{"formula": "NiRh2", "sg": "P6_3/mmc, #194", "xc": "r2SCAN meta-GGA", "formation energy [eV/atom]": 0.07}